formula; symmetry; method; result
MgPd7Te2; I4/mmm, no. 139; DFT (r2SCAN); "Pd–Te nearest-neighbor distance 2.67 Å; Mg–Pd nearest-neighbor distance 2.78 Å; NN Pd–Pd separation 2.78 Å"
Mn2Fe; I4/mmm; DFT (r2SCAN); "NN Mn–Mn separation 2.55 Å; Mn–Fe nearest-neighbor distance 2.57 Å"
ZrMn2Al10; Cmcm, no. 63; DFT (r2SCAN); "Mn–Al nearest-neighbor distance 2.52 Å; NN Al–Al separation 2.59 Å; Zr–Al nearest-neighbor distance 3.03 Å"
AcSbS3; P21/m; r2SCAN+rVV10; "Sb–S nearest-neighbor distance 2.41 Å; Ac–S nearest-neighbor distance 3.07 Å"